DFT results

- YVO₄ in Cmcm, no. 63: r2SCAN hole effective mass along a 0.92 mₑ, m*h,b 3.4 mₑ, m*h,∥c 17 mₑ
- Sr₂BiGaO₆ in P2₁/c, no. 14: r2SCAN average Bader charge of Sr 1.63 e, average Bader charge of Bi 2.57 e, average Bader charge of Ga 2.02 e, average Bader charge of O -1.31 e
- AuZnAl in F-43m: r2SCAN average volume of gold atoms by Bader partitioning 30.8 Å^3, average volume of zinc atoms by Bader partitioning 14.7 Å^3, average volume of aluminum atoms by Bader partitioning 8.9 Å^3
- Mg₃WIr₄ in P4/mmm, no. 123: r2SCAN average volume of magnesium atoms by Bader partitioning 4.7 Å^3, average volume of tungsten atoms by Bader partitioning 13.1 Å^3, average volume of iridium atoms by Bader partitioning 22.7 Å^3